Simulation summary

* Ta₂TiSi₃C₆ (space group P3m1, trigonal), (11-20) in-plane biaxial strain of +3%: HSEsol volume 12.3 Å³/atom